crystal  symmetry  system  observed  method  remark  result
NbWGe2Si2  C2/m  (100) surface, 12.2 Å film  -  r²SCAN  -  avg. NN distance r_NN 2.601 Å; z_max − z_min of the slab's atomic positions 10.87 Å; min. internuclear distance 2.490 Å
K2SrCd2O4  C2/m  Rb substituting for K, 1 in 6  -  HSE  doubtful: it includes the strain energy of another functional's geometry  substitutional energy 0.19 eV
PdPbF6  R-3, no. 148  -  -  RS-DDH  -  calculated maximum gap around the Fermi energy 4.208 eV; calculated gap between the highest occupied and lowest unoccupied levels 4.208 eV
LaRhCuZn  R3m, no. 160  neutral antisite rhodium on the lanthanum sublattice (Rh_La), pure-element reservoirs, 32-atom supercell  -  PET-OMAD-S (machine-learned potential)  -  energy of formation 2.63 eV
Nb3V2Tl  Cmmm, no. 65  -  -  PET-OMat-S (machine-learned potential)  -  S-wave velocity of the polycrystalline material 2.197 km/s; θ_D from the mean sound velocity 283.7 K
RuCo2NiRh2Al6  Pmm2, no. 25  -  -  HISS  -  mean density of states in a window of roughly ±0.4 eV centred on E_F 0.161 states/eV per atom; energy relative to the composition-weighted average of RuCo2Ni3Al6 and RuCo2Rh3Al6 in their Pmm2 forms 33.06 meV per atom
CdHg4S4Se  Imm2, no. 44  -  -  r²SCAN  -  cell volume per atom 26.7 Å³ per atom
Np2Se5(001) surface  P42/nmc, no. 137  5.2 Å thick film  -  rVV10  doubtful: the k-mesh, or the interpolation on it, may be too coarse  largest local spin magnetic moment μ_spin 3.437 μ_B
tungsten trioxide  P63/mcm, no. 193  -  WO3 (P21/c): band gap 2.8 eV (approximate)  HSE  -  calculated maximum gap around the Fermi energy 2.355 eV; calculated gap between the highest occupied and lowest unoccupied levels 2.355 eV
ScNi8P2(001) surface  C2/m, no. 12  13.4 Å thick film  -  GGA-PBEsol  -  E_vac − E_F 4.73 eV
Hf4Ti2OsRu  P4/mmm, no. 123  -  -  BEEF-vdW  -  mean density of states in a window of roughly ±0.4 eV centred on E_F 1.162 states/eV per atom; energy relative to the composition-weighted average of Hf2TiRu and Hf2TiOs in their P4/mmm forms -1.869 meV per atom
Pd2Se3  -  neutral antisite palladium on the selenium sublattice (Pd_Se) (3-fold site) in a sheet, periodic cell with 20 atoms  -  HLE16  -  calculated maximum gap around the Fermi energy 0.397 eV; calculated gap between the highest occupied and lowest unoccupied levels 0.397 eV
Ga5As2Sb3  Cm, no. 8  neutral antisite arsenic on the antimony sublattice (As_Sb) (site 1 of 3), periodic cell with 30 atoms  -  r²SCAN  -  mean radial displacement of the defect's first coordination shell (positive outward) -0.133 Å; maximum atomic displacement in the host lattice 0.136 Å
Ca2PdPt5Al4  Cmmm, no. 65  -  -  TPSS  doubtful  mean density of states in a window of roughly ±0.4 eV centred on E_F 0.267 states/eV per atom
niobium monosulfide  P-3m1, no. 164  zirconium incorporated on the niobium sublattice (Zr_Nb), substitution level 1/18  -  HSE  -  substitutional energy -1.30 eV
chloromagnesite (magnesium chloride)  -  -  -  rev-vdW-DF2  -  directionally averaged hole effective mass (harmonic mean) 1.221 m_0
Zn3TeSe2  I212121, no. 24  -  -  EV93  -  absorption edge at α = 10 μm⁻¹ 2.640 eV; R(589 nm) 31.81 %; RI at 589 nm 3.577; absorption index k at 589 nm 0.183; RI at 193 nm 1.600; absorption index k at 193 nm 2.224
Cd3ZnS3Se(010) surface  Cm, no. 8  10.2 Å thick film  -  optB88-vdW  -  E_vac − E_CBM 4.45 eV
ZrTa3W8  P3m1  -  -  HISS  -  cell volume per atom 17.5 Å³ per atom
K2PbCr2O8  R-3m, no. 166  neutral antisite lead on the chromium sublattice (Pb_Cr), pure-element reservoirs, 26-atom supercell  -  GGA-PBEsol  doubtful: the cell's symmetry or starting geometry may have kept it from a lower structure  energy of formation 9.85 eV
Ag3Al7(110) surface  C2/m, no. 12  5.8 Å thick film  -  GGA-PBEsol  -  E_vac − E_F 4.12 eV
MoNi2Si3  R3m, no. 160  tungsten incorporated on the molybdenum sublattice (W_Mo), substitution level 1/4  -  GGA-PBEsol  -  mean density of states in a window of roughly ±0.4 eV centred on E_F 0.431 states/eV per atom
Na2TlAs  P21/m, no. 11  neutral antisite sodium on the thallium sublattice (Na_Tl), pure-element reservoirs, 32-atom supercell  -  r²SCAN  -  energy of formation -0.18 eV
Zn6S3Se2Te  C222, no. 21  neutral selenium monovacancy (V_Se), pure-element reservoirs, 24-atom supercell  -  LDA  doubtful: it includes the strain energy of another functional's geometry  energy of formation 3.89 eV
Fe5NiB6  Amm2, no. 38  selenium incorporated on the boron sublattice (Se_B) (site 1 of 4), substitution level 1/18  -  r²SCAN  doubtful: the cell isn't fully relaxed  mean density of states in a window of roughly ±0.4 eV centred on E_F 0.464 states/eV per atom; spin polarization ratio near the Fermi energy -37.89 %; net spin magnetic moment per cell 26.56 μ_B; largest local spin magnetic moment μ_spin 2.158 μ_B
Ba2MgBi2(110) surface  Cmc21, no. 36  4.8 Å thick film  -  HSE  -  E_vac − E_CBM 2.14 eV
VFe2Pt2  -  (001)-oriented slab, thickness ≈ 8 Å, indexed as {110} in the underlying tetragonal cell  -  GGA-PBEsol  doubtful  calculated energy gap 0.00 eV
SrIn5  P6/mmm  (10-10) surface, 9.0 Å film  -  GGA-PBEsol  -  mean density of states in a window of roughly ±0.2 eV centred on E_F 0.514 states/eV per atom
In2Al5As5Sb2  Cm  neutral In-on-Al antisite (site 2 of 5), 42-atom cell, from the pure elements  -  PET-OMat-S (machine-learned potential)  -  energy of formation 0.45 eV
YAlCO  R-3m, no. 166  neutral aluminum monovacancy (V_Al), periodic cell with 32 atoms  -  r²SCANh  doubtful: the k-mesh, or the interpolation on it, may be too coarse  calculated maximum gap around the Fermi energy 0.652 eV; net spin magnetic moment per cell 0.500 μ_B; largest local spin magnetic moment μ_spin 0.072 μ_B
BaCaO2(010) surface  Pnma, no. 62  3.7 Å thick film  -  GGA-PBEsol  -  calculated direct gap E_g,dir 1.443 eV
La2Rh3PtP4  C222, no. 21  ruthenium incorporated on the rhodium sublattice (Ru_Rh) (4-fold site), substitution level 1/9  -  HSE  -  mean density of states in a window of roughly ±0.4 eV centred on E_F 0.314 states/eV per atom